| formula | system | theory | remark | core-level C 1s binding energy (from the vacuum level of the adsorbate-free surface, calibrated to one measured line) [eV] |
|---|---|---|---|---|
| a-SiO2 functionalized with OH at 4.1 groups/nm² | C atom (in C3H6O; bonded to 3 H and C; C-C 1.51 Å) of reacted acetone (inserted into a surface Si-O bond), coverage 0.69 × 10¹⁴ cm⁻² | HSE06 ΔSCF on r2SCAN+rVV10 geometries | its lab check passed, but had no case like this; one small patch, and a learned potential made the glass; the surface is metastable, as it has a lower form; other products may be lower | 290.46 |